DFT results

1. InGaZnO<sub>4</sub> (amorphous, low density, 5.53 g/cm³), O atom (bonded to 1 In and 2 Ga; 3.78 Å from the defect) at interstitial H (charge -1; as a hydroxyl; nearest metals In at 2.5 Å, In at 2.7 Å, Zn at 2.7 Å, In at 2.7 Å and In at 2.9 Å): LAK on r2SCAN geometries (remark: such values missed their lab check; a learned potential made the glass; metals trap two of the electrons, and in HSE06 such forms are almost never as stable as charge +1; includes a lasting rearrangement of the glass) NQCC C_Q for ¹⁷O 5.00 MHz